First-principles data

unsupported 6-cation-layer (001) slab cleaved from ferroelectric o-HfO$_2$ (Pca21), polar along c, each face carrying 4 H$_2$O per 26 Å² cell, with 1 H⁺ fewer on the positive face and 1 more on the negative face | HSE06 on r2SCAN+rVV10 geometries (remark: not checked against measurements; some molecules are loosely bound and turn easily; sensitive to the arrangement of H) | vacuum level at the polarization's positive face minus that at its negative face: 0.07 eV
unsupported 8-cation-layer (011) slab cleaved from ferroelectric o-ZrO$_2$ (Pca21), polar c direction, ε$_∥$ = +1.5% (biaxial), each 39 Å² cell carrying 1 extra OH⁻ on its positive surface and 1 extra H⁺ on its negative surface | HSE06 on r2SCAN+rVV10 geometries (remark: not checked against measurements; sensitive to the arrangement of H) | vacuum level at the polarization's positive face minus that at its negative face: 1.58 eV
unsupported 6-cation-layer (001) slab cleaved from ferroelectric o-Hf$_{0.5}$Zr$_{0.5}$O$_2$ (Pca21), polarization along c, alternating Hf and Zr planes, 1 Cl⁻ adsorbed on the positive surface and as many H⁺ on the negative surface per 26 Å² cell | LDA on r2SCAN+rVV10 geometries (remark: not checked against measurements; sensitive to the arrangement of H) | vacuum level at the polarization's positive face minus that at its negative face: 0.38 eV